Computed values

[PBE0-D3(BJ)//ωB97X-D3(BJ)] gas-phase EI fragmentation SF2Cl + e⁻ → [SFCl]⁺ + F + 2e⁻ (remark: not checked against measurements): thermodynamic threshold (T = 0 K) = 11.79 eV
[CCSD(T)//ωB97X-D3(BJ)] gas-phase dissociative ionization e⁻ + WCpH2 → WCpH + H⁺ + 2 e⁻ (remark: not checked against measurements; a ground state's spin is unsure): thermodynamic threshold (T = 0 K) = 16.56 eV
[B2GP-PLYP-D3(BJ)//ωB97X-D3(BJ)] gas-phase dissociative electron attachment e⁻ + C6H5I → Ph⁻ + I, parent molecule: iodobenzene (remark: not checked against measurements): thermodynamic threshold (T = 0 K) = 1.84 eV
[B2GP-PLYP-D3(BJ)//ωB97X-D3(BJ)] the gas-phase dissociative ionization e⁻ + V(O)H → VH⁺ + O + 2 e⁻ (remark: not checked against measurements): thermodynamic threshold (T = 0 K) = 13.44 eV